Computed values

With LDA, we obtain for ordered Hf0.25Zr0.25Ti0.5Te2 (C2/m) (remark: doubtful: it includes the strain energy of another functional's geometry) an energy of mixing ΔE_mix (reference states: ZrTiTe4 and HfTiTe4, both in space group P2/m) of -0.049 meV atom⁻¹.